Calculated properties

MoCl5 adsorbed on bare θ-TaN(0001), ending in Ta, coverage 1.12 per nm², reacted: split into MoCl2 (on Ta) and 3 × Cl (on Ta), 3 Mo-Cl bonds opened by rev-vdW-DF2 (remark: the surface is metastable, as it has a lower form) => shortest Mo(adsorbate)-Ta(surface) bond length 2.55 Å